DFT results

O at a subsurface interstitial site of the Al/Rh-terminated RhAl(110) surface, 4 O adatoms per cell (5.3 nm⁻²), the most weakly bound one moved to its preferred subsurface site no deeper than 2.15 Å while the rest remain adsorbed | BEEF-vdW on rescaled rev-vdW-DF2 geometries (remark: the same calculation in rev-vdW-DF2 missed its lab check on pure metals) | energy relative to adsorbed O: 2.20 eV
dissociative electron capture by gaseous IF4 to give IF3⁻ and atomic fluorine | r2SCAN-D4//ωB97X-D3(BJ) (remark: not checked against measurements) | thermodynamic threshold (T = 0 K): -0.52 eV
gaseous [VF4]2 | PBE0-D3(BJ) (remark: a ground state's spin is unsure) | d_min(V-F), central atom to ligand: 1.703 Å | longest center-to-ligand V-F distance: 2.145 Å | intrinsic atomic orbital partial charge on the central vanadium: 1.79 e | Q_Bader of the central V: 2.39 e | r(M···M) between the two central atoms: 3.181 Å
free-standing (100) film of 6 cation layers cut from body-centred tetragonal (P42/mnm) ZnO, indices defined for lattice constants 5.5, 5.5, 3.3 Å, nothing adsorbed | r2SCAN+rVV10 (remark: not checked against measurements) | ECN of cation layer 1 from each surface, averaged over the two sides: 3.4 | ECN of cation layer 2 from each surface, averaged over the two sides: 3.9 | ECN of cation layer 3 from each surface, averaged over the two sides: 4.0